When monoclinic BeZn3Te2S2 in C2 is calculated with MN15 (remark: doubtful: it includes the strain energy of another functional's geometry), the mixing enthalpy with respect to I-42m BeZn3Te4 and I-42m BeZn3S4 is 38.44 meV per atom.